[r2SCAN on r2SCAN+rVV10 geometries] fluorinated (111)-oriented bixbyite Y2O3 surface with 3.1 μ-F per nm², surface Y atom (bonded to 5 O, and to S of the adsorbate; 1.4 Å below the adsorbate-free surface's top heavy atom; one of 3 alike) beside reacted EtSH (split into C2H5S (on Y) and H (on O)), areal coverage of 0.52 per square nanometer (remark: other products may be lower): ground-state Bader charge of Y = 2.20 e, QTAIM charge of Y in the presence of the core hole, including the hole's charge = 2.48 e, max–min spread in initial-state Y 3d5/2 chemical shifts among like atoms = 0.41 eV